- MgGeP<sub>2</sub> (space group P-4m2, No. 115), neutral Mg-site vacancy, 32-atom simulation cell, with respect to the elemental phases: MS0 formation energy 4.0 eV
- GaAlBAs<sub>3</sub> (space group Imm2, No. 44): DFT (LDA) calculated bandgap energy 0.6 eV
- NbVCu<sub>2</sub>Ge<sub>4</sub> (space group P4mm, No. 99), neutral Cu-site vacancy, calculated in a cell of 32 atoms: TM N(E) within ~0.4 eV of E<sub>F</sub> 0.307 states/eV per atom
- Y2ZnAl (space group Amm2), neutral Y interstitial, 24-atom cell, from the pure elements: r2SCAN+D3(BJ) formation energy 2.2 eV
- NO3Br (space group P212121): DFT (LDA) calculated widest gap in the density of states around E<sub>F</sub> 2.192 eV, calculated ε(lowest unoccupied) − ε(highest occupied) 2.192 eV
- CaHgO<sub>2</sub>(11-20) (space group R-3m, No. 166), slab thickness = 3.6 Å: DFT (LDA) electron affinity (EA) 2.4 eV
- Co3GaIn3 (space group R-3m): DFT-PBEsol total magnetic moment per atom 0.2 μB/atom
- CoPt<sub>4</sub>Ni<sub>4</sub>(100) (space group I4/mmm, No. 139), slab thickness = 7.9 Å: DFT-r2SCAN total magnetic moment per atom 0.8 μB/atom
- Au5Zn4Al (space group P4/mmm): DFT-r2SCAN (remark: doubtful: the k-mesh, or the interpolation on it, may be too coarse) unit-cell edge length a 3.172 Å, c lattice constant 15.59 Å
- Rh<sub>4</sub>Ni(001) (space group Immm, No. 71), slab thickness = 13.2 Å: MS0 vacuum work function 4.8 eV
- Mn<sub>2</sub>Fe<sub>4</sub>PdNi<sub>5</sub> (space group P2/m, No. 10): DFT-r2SCAN (remark: doubtful: it relaxed to a cell whose proportions differ from the given one's by over 8%) N(E) within ~0.4 eV of E<sub>F</sub> 0.596 states/eV per atom, spin polarization near the Fermi level -52.27 %, largest single-site spin moment (m<sub>max</sub>) 3.795 Bohr magnetons
- SrLaAuIn (space group F-43m, No. 216), neutral La-on-In antisite, 32-atom simulation cell, with respect to the elemental phases: DFT-PBEsol formation energy 2.0 eV
- Ca<sub>3</sub>Hg<sub>2</sub>As<sub>4</sub> (space group C2/m, No. 12): DFT-r2SCAN heat of formation -0.8 eV/atom
- K<sub>2</sub>RuBr<sub>6</sub> (space group C2/m, No. 12): DFT-r2SCAN V/N 31 Å3/atom
- AlCu, slab cut parallel to the (010) plane, thickness ≈ 8 Å, indices referred to the ordered cell, Ti substituted for the outermost Al: DFT-HSE06 vacuum work function 4.6 eV
- Sc<sub>6</sub>SnSe<sub>5</sub> (space group C2/m, No. 12), Al dopant on a Sc site (site 1 of 2), 1 in every 24 substituted: DFT-PBEsol N(E) within ~0.4 eV of E<sub>F</sub> 0.493 states/eV per atom